Computed values

Calculations on gallium antimonate [P2/c, monoclinic] with PET-OMAD-S (machine-learned potential) yield a modulus of rigidity (Hill average) of 93.65 GPa, an isotropic Young's modulus in the Voigt–Reuss–Hill (VRH) scheme of 241.3 GPa, a Poisson's ratio from the Hill-averaged bulk and shear moduli of 0.288, an aggregate compressional wave velocity VP of 6.896 km/s, a transverse acoustic velocity vT in polycrystalline form of 3.760 km/s and a Debye temperature from elastic wave velocities of 567.1 K.
With PET-OMAD-S (machine-learned potential), we obtain for Sn5PbS6 [C2/m, monoclinic] a modulus of rigidity (Hill average) of 25.54 GPa, an isotropic Young's modulus in the Voigt–Reuss–Hill (VRH) scheme of 67.15 GPa, a Poisson's ratio from the Hill-averaged bulk and shear moduli of 0.315, an aggregate compressional wave velocity VP of 4.059 km/s, a transverse acoustic velocity vT in polycrystalline form of 2.110 km/s and a Debye temperature from elastic wave velocities of 243.9 K.
Calculations on In7PAs6 [R3m, rhombohedral] with MACE-MPA-0 (machine-learned potential) yield a modulus of rigidity (Hill average) of 21.51 GPa, an isotropic Young's modulus in the Voigt–Reuss–Hill (VRH) scheme of 57.06 GPa, an elastic tensor component C11 of 90.27 GPa, an elastic tensor component C12 of 40.27 GPa, an elastic tensor component C13 of 33.83 GPa and an elastic tensor component C33 of 97.03 GPa.
With GGA-PBEsol, we obtain for CdHgMg2Te4 [P3m1, trigonal] a modulus of rigidity (Hill average) of 12.16 GPa, an isotropic Young's modulus in the Voigt–Reuss–Hill (VRH) scheme of 33.01 GPa, an elastic tensor component C11 of 56.88 GPa, an elastic tensor component C12 of 33.26 GPa and an elastic tensor component C13 of 26.39 GPa.
Calculations on SrSiOSe2 [P212121, orthorhombic] with r²SCAN yield a modulus of rigidity (Hill average) of 21.73 GPa, an isotropic Young's modulus in the Voigt–Reuss–Hill (VRH) scheme of 51.28 GPa, a Poisson's ratio from the Hill-averaged bulk and shear moduli of 0.180, an aggregate compressional wave velocity VP of 3.705 km/s and a transverse acoustic velocity vT in polycrystalline form of 2.315 km/s.
Calculations on YAgAl [P63/mmc] with PET-OMat-S (machine-learned potential) yield a modulus of rigidity (Hill average) of 35.42 GPa, an isotropic Young's modulus in the Voigt–Reuss–Hill (VRH) scheme of 91.18 GPa, an elastic tensor component C11 of 143.6 GPa, an elastic tensor component C12 of 52.98 GPa, an elastic tensor component C13 of 48.99 GPa and an elastic tensor component C33 of 80.69 GPa.
Calculations on SnSi3O6 [R3, rhombohedral] (at the lattice parameters of SnGe3O6) with r²SCAN+rVV10 yield a modulus of rigidity (Hill average) of 25.57 GPa, an isotropic Young's modulus in the Voigt–Reuss–Hill (VRH) scheme of 61.37 GPa, an elastic tensor component C11 of 173.0 GPa, an elastic tensor component C12 of 63.48 GPa and an elastic tensor component C13 of -3.48 GPa.
Calculations on BiLaBa2O6 [C2/m, monoclinic] with SevenNet-0 (machine-learned potential) yield a modulus of rigidity (Hill average) of 38.81 GPa, an isotropic Young's modulus in the Voigt–Reuss–Hill (VRH) scheme of 103.3 GPa, a Poisson's ratio from the Hill-averaged bulk and shear moduli of 0.330, an aggregate compressional wave velocity VP of 4.751 km/s, a transverse acoustic velocity vT in polycrystalline form of 2.392 km/s and a Debye temperature from elastic wave velocities of 307.1 K.
Calculations on Mg2SrAs2O8 [P-3, trigonal] with GGA-PBEsol yield a modulus of rigidity (Hill average) of 22.81 GPa, an isotropic Young's modulus in the Voigt–Reuss–Hill (VRH) scheme of 62.04 GPa, an elastic tensor component C11 of 114.3 GPa, an elastic tensor component C12 of 60.34 GPa and an elastic tensor component C13 of 53.73 GPa.
Calculations on Hg3PbTe4 [P-43m, cubic] with MACE-MPA-0 (machine-learned potential) yield a modulus of rigidity (Hill average) of 2.29 GPa, an isotropic Young's modulus in the Voigt–Reuss–Hill (VRH) scheme of 6.72 GPa, an elastic tensor component C11 of 40.57 GPa, an elastic tensor component C12 of 32.42 GPa, an elastic tensor component C44 of 1.52 GPa and a Poisson's ratio from the Hill-averaged bulk and shear moduli of 0.468.
With PET-MAD-S 1.6 (machine-learned potential), we obtain for Sr3Au2Zn2As4 [P-3m1] a modulus of rigidity (Hill average) of 32.24 GPa, an isotropic Young's modulus in the Voigt–Reuss–Hill (VRH) scheme of 81.45 GPa, an elastic tensor component C11 of 118.2 GPa, an elastic tensor component C12 of 40.30 GPa, an elastic tensor component C13 of 30.84 GPa and an elastic tensor component C33 of 84.72 GPa.
Calculations on TaPbNO2 [Imma, orthorhombic] with SevenNet-0 (machine-learned potential) yield a modulus of rigidity (Hill average) of 86.37 GPa, an isotropic Young's modulus in the Voigt–Reuss–Hill (VRH) scheme of 224.2 GPa, a Poisson's ratio from the Hill-averaged bulk and shear moduli of 0.298, an aggregate compressional wave velocity VP of 5.336 km/s, a transverse acoustic velocity vT in polycrystalline form of 2.864 km/s and a Debye temperature from elastic wave velocities of 398.0 K.